Computed values

crystal; space group; functional; ħω_p (Drude) [eV]
Pt3Sn2Te2; P-3m1; r2SCAN+rVV10, from the optical spectrum; 5.19